First-principles data

When RbTlK2Cd2O4 (space group P4mm) (1 + 1 superlattice) is calculated with PBEsol, the mean electron effective mass is 1.03 m_e.

When HfZrO4 (space group Pm) (1 + 1 superlattice) is calculated with PBEsol (remark: doubtful), the mean electron effective mass is 1.19 m_e.

We ran PBEsol on GaAlAg2O4 (space group P-6m2) (2 + 2 superlattice) and found that its mean electron effective mass is 0.45 m_e.

We ran MS0 on KNaIn2As2 (space group Cm) (1 + 1 superlattice) and found that its mean electron effective mass is 0.15 m_e.

When MgCaPN3 (space group Cm) (1 + 1 superlattice) is calculated with PBEsol+D3(BJ), the mean electron effective mass is 0.40 m_e.

We ran PBEsol on Pb3SnSe2Te2 (space group Cm) (remark: doubtful: the gap is so narrow that the bands may be inverted) and found that its mean electron effective mass is 0.10 m_e.

When MgZrO3 (magnesium zirconium trioxide) (space group R3c) is calculated with r2SCAN (remark: doubtful), the mean electron effective mass is 1.75 m_e.

We ran r2SCAN on AuAgRb2C4 (space group Pmmm) (1 + 1 superlattice) and found that its mean electron effective mass is 0.36 m_e.

We ran TPSS on GaLaTe2 (space group Pmn2_1) and found that its mean electron effective mass is 0.53 m_e.

We ran PBEsol on Ag2SiTeSe2 (space group Cmc21) and found that its mean electron effective mass is 0.08 m_e.

When Ru2ZrHfN4 (space group P2/m) is calculated with LDA (remark: doubtful: the gap is so narrow that the bands may be inverted), the mean electron effective mass is 0.20 m_e.

We ran r2SCAN on K2RbCs3As2 (space group P3m1) and found that its mean electron effective mass is 0.18 m_e.